Computed values

r2SCAN+D3(BJ) gives Al5PAs4 (I-4m2) a formation energy per atom of -0.6 eV atom⁻¹.
RPA@r2SCAN gives ordered Hf₀.₅Ti₁.₅Si (P3̄m1, #164) (remark: doubtful: it includes the strain energy of another functional's geometry) a formation energy per atom of -0.5 eV atom⁻¹.
OFR2 gives LaYGaSi (F4̄3m, #216) a formation energy per atom of -0.5 eV atom⁻¹.
LDA predicts that WGe₃O₈ (Immm, #71) (remark: doubtful: it includes the strain energy of another functional's geometry) has a formation energy per atom of -2.0 eV atom⁻¹.